First-principles data

Task: estimate the rev-vdW-DF2 result for the reaction Ir(C2H4)2(acac)* → Ir(CH3C(O)CC(CH3)O)(C2H4)2* + H* on Ir(111) precovered with 5.6 CO per nm² (1.61 nm² cell, acac: acetylacetonate) (remark: this method missed its lab check on clean surfaces' barriers; the barrier may be too high, as the path starts above the reactants' lowest state).
Answer: activation energy from the adsorbed reactant 0.92 eV and saddle-point energy with respect to the gaseous reactant -0.69 eV

Q: What does HSE give for Al on Zr's site next to interstitial H in HfZrO4 in Pc (polar orthorhombic phase, Hf and Zr in alternate (001) planes, charge -1, spin 1/2, about C1 symmetry, nucleus: Hf with 7 O at 2.06 to 2.24 Å, 3.45 Å from the atom with the most spin) (remark: this charge is never the stable one)?
A: The spin density integrated over the atom's Voronoi cell is 0.015 electrons, the Ns↑ − Ns↓ in the atom's PAW sphere is 0.001 electrons and the integrated d spin density inside the atomic PAW sphere is 0.013 electrons.

Task: estimate the r²SCAN result for an O atom (bonded to 2 Ga and 1 Zn at 1.81 to 1.89 Å) in amorphous Ga-Zn oxide (Ga:Zn = 1:1) (defect-free, quenched sample 8) (remark: such values missed their lab check; a learned potential made the glass).
Answer: ¹⁷O quadrupole coupling constant (C_Q) 5.44 MHz and asymmetry parameter of the nuclear quadrupole interaction 0.36

Task: estimate the r²SCAN result for O-site N with added H close to the a-HfO2/a-In3GaZn2O8 interface (2.6 Å into the amorphous In3GaZn2O8 from interface 1) (remark: one site in one model; one charge is only metastable; the glass itself may hold the carrier; the passivant doesn't stay bonded at the defect; the same calculation in HSE06 missed its lab check).
Answer: thermodynamic charge-state transition energy (+1/0) measured from the valence band top of amorphous In3GaZn2O8 -0.21 eV

Q: What does PBE0-D3(BJ) on r²SCAN+rVV10 geometries give for one triplet O2 molecule in amorphous-phase GeS2 (remark: not checked against measurements; a learned potential made the glass; the search can miss sites where the gas takes an electron or reacts)?
A: The binding energy at the deepest site in the host (free gas as zero, negative if bound, median across 5 cells) is -0.17 eV.

Task: estimate the DD-PBE0 on HSE06 geometries result for W(Si) in 3C-silicon carbide (3C polytype, charge 0, spin 1, about Td symmetry, nucleus: Si with 4 C at 1.88 to 1.89 Å, 6.18 Å from the atom with the most spin, mean of 12 alike).
Answer: spin density integrated over the atom's Voronoi cell 0.002 electrons

Q: What does r²SCAN give for P substituting for Ti at the coincidence interface of C54 TiSi2(001) with Ta-terminated WC-type TaN(0001) (most stable site, one solute atom per 1.38 nm², matched at 7:19 surface cells, rotated by 4.2°, TaN strained by -1.2% and -1.8%, with a the shortest axis and c the longest) (remark: an idealized interface, with no sites tried inside the TaN; the host has moments that may be an artifact)?
A: The r_min(P–Si) measured from the solute is 2.24 angstrom, the r_min(P–Ti) measured from the solute is 2.71 angstrom, the r_min(P–Ta) measured from the solute is 2.89 angstrom, the Bader partial charge of the P impurity atom is -1.53 e and the Voronoi polyhedral volume of the P solute atom is 17.2 Å³.

Q: What does ωB97X-D3(BJ) give for an intermediate of the gas-phase reaction CoCp(CO)2 + SiF(OSiH3)3 → CoF(CO)2 + Si(OSiH3)3(cyclo[CHCHCHCHCH]) (singlet, with both the old and the new bonds; second reactant: a molecular model of a fluoride; surface modeled: silica)?
A: The scissile Co–C bond distance is 2.04 angstrom, the MBO of the Co–C bond that breaks in the reaction is 2.35, the scissile Si–F bond distance is 1.88 angstrom, the MBO of the Si–F bond that breaks in the reaction is 0.54, the Co-F bond distance (bond that forms during the reaction) is 2.02 angstrom and the Co–F Mayer BO (bond made in the reaction) is 0.35.

Task: estimate the RPBE on r²SCAN+rVV10 geometries result for In/1H-WSe2 free-standing monolayer with a four-Se vacancy cluster made of two adjacent empty columns (one In atom) (remark: the same calculation in r2SCAN+rVV10 missed its lab check; the highest hop lies on one face, not in the crossing).
Answer: transition-state energy for passing through the sheet, relative to an adatom on the pristine sheet -0.29 eV

Q: What does r²SCAN give for [1-210] symmetric tilt grain boundary with (30-31) boundary plane in hcp Ti (remark: not checked against measurements; r2SCAN puts another bulk phase lower; may depend on the cell's size)?
A: The work of separation from the relaxed surface energies of the pristine crystal is 3.62 J m-2.

Q: What does HSE06 on r²SCAN+rVV10 geometries give for anion-doped polar o-Hf0.5Zr0.5O2 with 3.12% of the anion sites occupied by N and 1.56% of the O sites vacant as charge compensation ((001) film at 0% biaxial strain, one quasi-random Hf16Zr16O61N2 cell, uniform polarization reversal with oxygen crossing the cation planes, through Pbcm) (remark: not checked against measurements)?
A: The transition-state energy for polarization switching, relative to the initial polar state is 195.9 meV per formula unit.

Q: What does transition-state theory on rev-vdW-DF2//r²SCAN+rVV10 give for the reaction SiCl4 → SiCl3* + Cl* (dissociative adsorption) on bare Co(0001) (0.84 nm² cell) (remark: r2SCAN+rVV10 missed its lab check on barriers)?
A: The log rate (base 10, s⁻¹ per free site) with the gas at 1 Torr as the initial state, at 100 °C is 0.6, the log rate (base 10, s⁻¹ per free site) with the gas at 1 Torr as the initial state, at 200 °C is 0.9, the log rate (base 10, s⁻¹ per free site) with the gas at 1 Torr as the initial state, at 300 °C is 1.1, the log rate (base 10, s⁻¹ per free site) with the gas at 1 Torr as the initial state, at 400 °C is 1.3, the log10 k (s⁻¹) for barrier crossing from the adsorbed state, 100 °C is 6.5 and the log10 k (s⁻¹) for barrier crossing from the adsorbed state, 200 °C is 7.8.

Task: estimate the B3LYP-D4/C-PCM result for the initial intermediate of aqueous F⁻ cleavage of the Si-O bond in SiF3-OSi(OH)3, a cluster model for SiO2 (4 further explicit waters, etchant at 1 mol/L, associative path; at this point: adduct).
Answer: Si–O distance to the leaving group 1.631 angstrom

Task: estimate the r²SCAN result for Nb self-diffusion in bulk bcc Nb (remark: this method missed its lab check).
Answer: activation enthalpy of diffusion, including any defect formation enthalpy 3.22 eV

Task: estimate the RPBE//r²SCAN+rVV10 result for the reaction Zr(C2H5)2* + 2 F* → Zr vacancy + ZrF2(C2H5)2(g) at a top Zr atom (originally bonded to 6 F) on amorphous ZrF4 model (1.39 nm² cell) (remark: not checked against measurements; one site of one small amorphous model).
Answer: energy change on desorption of the etch product 1.39 eV

Task: estimate the LAK on r²SCAN geometries result for a Ga atom (bonded to 5 O; 3.25 Å from the defect) at an O vacancy (charge +2; the missing O was bonded to 3 In; nearest metals In at 2.7 Å, In at 2.7 Å, Ga at 2.8 Å, In at 2.9 Å and In at 3.2 Å) in In-Ga-O in the amorphous phase (In:Ga at. ratio 1:1) (remark: such values missed their lab check; a learned potential made the glass).
Answer: ⁷¹Ga quadrupolar coupling constant C_Q -17.7 MHz